Simulation summary

formula, symmetry, case, functional, incompressibility [GPa], measured
selenium (Se), Pm-3m, -, PET-OMAD-S (machine-learned potential), 76, "Se (phase not stated): bulk modulus = 9.1 GPa (298 K, isothermal)"
Ge3Si3Sn2, P3m1, -, PBEsol, 67, -
Ga2InO6Sc, R3, -, PBEsol, 182, -
body-centered cubic molybdenum, -, -, PBE, 259, bulk modulus = 261 GPa (293 K)
NiSb2Tl, P-4m2, at the lattice parameters of TlAlSb2, PBEsol, 15, -
Ge2IrNi7Si6, Pm, -, MACE-MPA-0 (machine-learned potential), 159, -
AlCu2GaO4, P-3m1, -, r2SCAN, 182, -
fcc titanium, -, -, vdW-DF, 105, "Ti (phase not stated): bulk modulus = 109.4 GPa (100 K, isothermal)"
N3PZr, Amm2, -, PBEsol, 170, -
O6Pb2TiZr, P4/mmm, -, SevenNet-l3i5 (machine-learned potential), 163, "PbZr0.5Ti0.5O3 (alloy): bulk modulus = 76 GPa (ceramic, sample possibly porous)"
MgO2Sn, I4mm, -, SevenNet-l3i5+D3(BJ) (machine-learned potential), 63, -
GaAlB2N4, P1, P1 order with 58% unlike pairs, PET-MAD-S 1.6 (machine-learned potential), 209, -